Computed values

Mg2CdSc3Ta3 (space group Fmm2) by GGA-PBEsol → mixing energy relative to MgScTa and CdScTa in the I4mm structure -15.43 meV/atom